Simulation summary

HSE06-D3//r2SCAN+rVV10 run on adsorbed NH2 on clean MgO(100), undissociated, 0.71 molecules/nm² (remark: not checked against measurements) finished: adsorption energy, defined as E(adsorbate/surface) − E(surface) − E(free adsorbate) = -0.60 eV
transition-state theory on optB88-vdW//r2SCAN+rVV10 run on amorphous SiO2 with 4.1 OH/nm², reaction O-H* + Ru(C6H6)(chd) → O-Ru(C6H6)(chd·H)* (Ru(C6H6)(chd) = (benzene)(1,3-cyclohexadiene)ruthenium) at a full inhibitor layer of bis(dimethylamino)dimethylsilane (bound by SiMe2(NMe2)2 + H* → SiC4H12N* + C2H7N; 2.1 per nm²), lateral cell area 1.45 nm², under 10 Pa of gas (remark: not checked against measurements; one patch of a glass that a learned potential made; the slab has a lower form; with estimated vibrations) finished: Arrhenius parameter Ea for the rate constant from the adsorbed state at 250 °C = 2.07 eV, base-10 logarithm of the unimolecular rate constant from the adsorbed state in s⁻¹ at 250 °C = -7.4, log10 of the backward rate constant (s⁻¹) at 250 °C = 6.7, log10 of the forward rate per site in s⁻¹ at 250 °C, ignoring the reverse reaction = -12.3
r2SCAN on r2SCAN+rVV10 geometries run on a-SiN:H with 20 at.% H (Si44N62H26 model), reaction Si-H + HBr → Si-Br + H2 of one molecule with one Si-H bond, single representative site, d(Si–H) = 1.48 Å, attacked Si coordination: 1 H + 3 N, leaving H coordination: 1 Si (remark: the same calculation in r2SCAN+rVV10 missed its lab check on reaction energies; the glass is a bond-switching model) finished: E_products − E_reactants (free molecule and empty glass as reactants, byproduct removed to the gas phase) = 0.20 eV
r2SCAN+rVV10 run on initially bare InP(110), after adsorbing 8.2 HBr per nm², 1.47 nm² cell (remark: a rebuilt layer, which a real surface needn't reach) finished: average Bader charge, before surface modification, on surface P atoms that receive 1 added H = -0.92 e, average Bader charge on surface P atoms with 1 added H, after surface modification = -0.14 e, average backbond length to In before the modification for surface P bound to 1 of the added H (intact backbonds only) = 2.548 angstrom, ⟨d(P–In)⟩ of the intact back bonds after modification for surface P bonded to 1 of the added H atoms = 2.541 angstrom
r2SCAN+rVV10 run on Si(110) with an adlayer of H, band of the Si-H stretch of SiH bonded to Ge and two Si (one mode per cell) at the reacting site after the step H* + H* → H2(g) (at two bonded surface atoms (Si-H and Ge-H)), cell area 1.3 nm² (remark: the product may have lower forms) finished: average length of the stretching bonds = 1.497 angstrom, longitudinal Cartesian force constant between the bonded atoms = 15.6 eV/Å²
LAK on r2SCAN geometries run on amorphous Ga2O3, Ga atom (neighbours O at 1.89, 1.91, 1.97 and 2.07 Å; H at 1.60 Å; nearest metal Ga at 2.93 Å; 1.6 Å from the defect) at an O vacancy holding two H (charge 0; as two H on metals; the missing O was bonded to 3 Ga; nearest metals Ga at 1.7 Å, Ga at 1.9 Å, Ga at 2.1 Å, Ga at 2.9 Å and Ga at 3.2 Å) (remark: such values missed their lab check; a learned potential made the glass) finished: quadrupole interaction constant C_Q of the ⁷¹Ga nucleus = -19.2 MHz, η (EFG) = 0.48
r2SCAN-D4//ωB97X-D3(BJ) run on gas-phase ion-pair formation e⁻ + Hf(NH2)2(NMe2) → Hf(NH2)2⁺ + NMe2⁻ + e⁻ (remark: not checked against measurements) finished: 0 K thermochemical limit for the reaction = 9.59 eV
rev-vdW-DF2 run on CH3COOH(ads) on clean Cu(111), undissociated, 1.14 molecules/nm² finished: closest bonding distance of adsorbate O to surface Cu = 2.12 angstrom